## InGaZnO4 (amorphous, quench rate = 3 K/ps), In atom (bonded to 5 O; to 6 O without the defect; 2.42 Å from the defect) at an O vacancy holding one H (charge +1; as H on metal; the missing O was bonded to 2 In and 1 Ga; nearest metals Ga at 1.8 Å, In at 2.0 Å, In at 2.4 Å, Zn at 3.2 Å and Zn at 3.3 Å)
r²SCAN results
remark: not checked against measurements; a learned potential made the glass; without the cell's charged background, about 0.2 eV higher per unit of positive charge; with the core hole its sign may differ
In 1s XPS binding energy shift (initial-state approximation) referenced to the mean of all In sites in the defect-free film: 0.51 eV
In 1s binding energy shift without final-state effects, relative to the same atom in the absence of the defect: 0.41 eV